DFT results

formula; space group; case; theory; remark; principal ²⁷Al hyperfine value (smallest in size) [MHz]; principal ²⁷Al hyperfine value (middle in size) [MHz]; principal ²⁷Al hyperfine value (largest in size) [MHz]
wurtzite AlN; P63mc; O on N's site next to Y on Al's site, charge 0, spin 1/2, about C1 symmetry, nucleus: Al with 3 N at 1.90 to 1.92 Å and 1 O at 2.01 Å, with the most spin; HSE06; "this charge is never the stable one; the isotropic part lacks core polarization"; 204; 205; 266
alpha-Al2O3; -; Nb_Al, charge +1, spin 1/2, about C1 symmetry, nucleus: Al with 6 O at 1.85 to 1.98 Å, 3.59 Å from the atom with the most spin; HSE06; the isotropic part lacks core polarization; 11.3; 11.4; 14.4